Crystal & Symmetry & Case & Method & Result \\
\hline
SnFe3Hf2 & P63/mmc & - & r2SCAN + SOC & magnetic anisotropy energy density 1.54 MJ/m³; magnetocrystalline anisotropy energy 0.31 meV per magnetic atom \\
Sb2Se3 & P21/m & negative charge carriers (e⁻) & HSE06 + SOC & Seebeck coefficient at 900 K and a carrier concentration of 1e+18 cm⁻³ -47 μV K⁻¹ \\
Ga9Fe2La & P6/mmm & - & r2SCAN + SOC & lanthanum orbital moment m_orb for S ∥ c -0.016 μB; iron orbital moment m_orb for S ∥ c 0.026 μB; La orbital magnetic moment (spin quantization axis along a) -0.013 μB \\
Ru2CoCaB2 & Cmmm & - & r2SCAN + SOC & cobalt orbital moment m_orb for S ∥ c 0.061 μB; boron orbital moment m_orb for S ∥ c 0.000 μB; Co orbital magnetic moment (spin quantization axis along a) 0.063 μB; B orbital magnetic moment (spin quantization axis along a) -0.003 μB \\